| crystal | space group | case | method | magnetization M [μB per atom] |
|---|---|---|---|---|
| Li2SrCrO4 | No. 121 | - | SCAN | 0.25 |
| CoNi5 | P4/mmm | +1.5% biaxial strain in the (001) plane, other dimensions held | AM05 | 0.79 |
| Sr2CuWO6 | No. 12 | - | OFR2 | 0.10 |
| Sc3Ag3VTe8 | No. 166 | under 3 GPa pressure | PBEsol | 0.11 |
| Li3TaNb2Co3Al3 | No. 44 | ordered, space group Imm2, 33% unlike pairs | TASK | 0.00 |
| Mn3Pd3Pt2Ni2 | No. 99 | - | TM | 1.34 |
| Zr4Co3NiSi4 | No. 121 | (001)-plane biaxial strain: +1.5%, cell clamped out of plane | r2SCAN | 0.25 |
| RhCo3 | No. 187 | - | MS2 | 1.42 |